Simulation summary

[r2SCAN+rVV10] o-Hf0.5Zr0.5O2 (Pca2_1) anion-doped with Se on 3.12% of the anion sublattice, at zero stress, one Hf16Zr16O62Se2 SQS realization, spatially uniform switching, roles of polar and spacer layers exchanged: anion switching displacement relative to the cations (mean) = 0.638 angstrom, path-averaged Z* per anion = -1.95 e
[r2SCAN+rVV10] polar orthorhombic (Pca21) Hf0.5Zr0.5O2 with Sr on 3.12% of the cation sites and compensating vacancies on 1.56% of the O sites, -2% biaxially strained (001) film, disorder represented by a single Zr16Hf15SrO63 SQS, concerted polarization flip along the tetragonal pathway: anion switching displacement relative to the cations (mean) = 0.545 angstrom, path-averaged Z* per anion = -2.04 e